1. Rb3AlH6 [Fm-3m]: r2SCAN+SOC r²SCAN bandgap including SOC 3.30 eV
2. Lu6UO12 [R-3]: r2SCAN+SOC r²SCAN bandgap including SOC 1.66 eV
3. Ga4Sb2O9 [Pbam]: r2SCAN+SOC r²SCAN bandgap including SOC 3.27 eV
4. Li2ZnGeBr6 [P1]: r2SCAN+SOC r²SCAN bandgap including SOC 3.38 eV
5. C5H6AgNO3 [P21/c]: r2SCAN+SOC r²SCAN bandgap including SOC 3.57 eV
6. Ag4MgF6 [P4/mnc]: r2SCAN+SOC r²SCAN bandgap including SOC 1.19 eV
7. TlPbAs3S6 [Fdd2]: r2SCAN+SOC r²SCAN bandgap including SOC 1.77 eV
8. RbLiZrS3 [Cmcm]: r2SCAN+SOC r²SCAN bandgap including SOC 1.65 eV
9. C7H3BrFNO3 [P2_1]: r2SCAN+SOC r²SCAN bandgap including SOC 2.38 eV
10. Na3Sc3TiS8 [R-3m]: r2SCAN+SOC r²SCAN bandgap including SOC 1.25 eV
11. Rh2(SO4)3 [R-3]: r2SCAN+SOC r²SCAN bandgap including SOC 1.98 eV
12. Na5SnP3 [P2_1/c]: r2SCAN+SOC r²SCAN bandgap including SOC 1.53 eV